Computed values

compound	space group	functional	minimal coincident interface area (MCIA) with GaN(0001) at 2% tolerance [Å²]	misfit strain for the best simple lattice match to GaN(0001) [%]
Aurivillius-phase Nb₂Bi₂SrO₉	Cmc2₁, no. 36	DFT (r2SCAN)	70	13.9